Calculated properties

| Compound | Space group | Theory | Result |
|---|---|---|---|
| TlIF<sub>6</sub> | R-3m | DFT-r2SCAN | n(F 2p) per atom summed over filled states 5.5; mean energy of the filled fluorine 2p states measured from the valence band edge -3.81 eV |
| Cd<sub>2</sub>Ba<sub>2</sub>O<sub>2</sub>TeSe | P3m1 | r2SCAN shifted to the HSE06 gap+SOC | n<sub>⊥c</sub> (λ = 589 nm) 2.51; refractive index for 589 nm light polarised parallel to the c-axis 2.30 |
| magnetoplumbite-type Al<sub>12</sub>PbO<sub>19</sub> | - | DFT-r2SCAN | average volume of lead atoms by Bader partitioning 18.4 Å³; average volume of aluminum atoms by Bader partitioning 3.3 Å³; average volume of oxygen atoms by Bader partitioning 12.5 Å³ |
| Sc<sub>6</sub>C<sub>2</sub>I<sub>11</sub> | P-1 | DFT-HSE06 | computed smallest valence-to-conduction band separation at the same k-point 1.27 eV; computed E<sub>g</sub> (with SOC) 1.27 eV |
| ScNaFr<sub>2</sub>I<sub>6</sub> | Fm-3m | r2SCAN+rVV10 | CBM effective mass 2.50 m_0 |
| C<sub>16</sub>H<sub>18</sub>N<sub>4</sub>O<sub>2</sub> | P-1 | r2SCAN+rVV10 | mean Bader charge on carbon atoms 0.37 e; mean Bader charge on hydrogen atoms 0.10 e; mean Bader charge on oxygen atoms -1.25 e; mean Bader charge on nitrogen atoms -1.30 e |
| CoMn<sub>5</sub> | Cmmm | DFT-r2SCAN | Mn–Co nearest-neighbor distance 2.56 Å; closest Mn–Mn contact distance 2.57 Å |
| CaAuAs | P63/mmc | DFT-r2SCAN | electric field gradient (EFG) V<sub>zz</sub> at calcium nuclei 0.14 ×10²¹ V/m²; EFG asymmetry parameter η at the Ca site 0.00; unsigned quadrupole coupling constant (QCC) of Ca 0.135 MHz; highest nuclear quadrupole resonance frequency of calcium 0.029 MHz; electric field gradient (EFG) V<sub>zz</sub> at arsenic nuclei -15.5 ×10²¹ V/m²; EFG asymmetry parameter η at the As site 0.00 |